Crystal & Space group & Case & Functional & Result \\
\hline
DyPd2Si2 & I4/mmm & - & r²SCAN & volume 16.9 Å³/atom \\
CdZnGa4S8 & P-4, #81 & - & HSE06 & calculated least direct gap 3.45 eV; calculated band gap with spin-orbit coupling 3.42 eV \\
CaFe2P2 & I4/mmm & - & r2SCAN+rVV10 & bulk modulus 63 GPa \\
Fe3Al3Ge2 & P-1, #2 & - & r²SCAN & bulk modulus 109 GPa \\
Sr2CeMnO6 & P21/c, #14 & - & r²SCAN & bulk modulus 153 GPa \\
Fe2Al13 & P-1, #2 & - & r²SCAN & formation energy -0.05 eV/atom \\
TiPd7Pb2 & I4/mmm, #139 & - & r²SCAN & formation energy -0.41 eV/atom \\
Sr4CoO6 & R-3c & (11-20) surface, no spin & r2SCAN+rVV10 & work function 3.19 eV \\